Computed values

We ran r2SCAN+rVV10 on TlScTe2 (R-3m) and found that its vibrational free energy (50 K) is 17 meV/atom, its vibrational free energy (100 K) is 8 meV/atom, its vibrational free energy (200 K) is -24 meV/atom, its vibrational free energy (298 K) is -67 meV/atom, its vibrational free energy (600 K) is -245 meV/atom and its vibrational free energy (1000 K) is -542 meV/atom. We ran r2SCAN on CaGa (Cmcm, #63) and found that its vibrational free energy (50 K) is 24 meV/atom, its vibrational free energy (100 K) is 20 meV/atom, its vibrational free energy (200 K) is -3 meV/atom, its vibrational free energy (298 K) is -37 meV/atom, its vibrational free energy (600 K) is -186 meV/atom and its vibrational free energy (1000 K) is -443 meV/atom.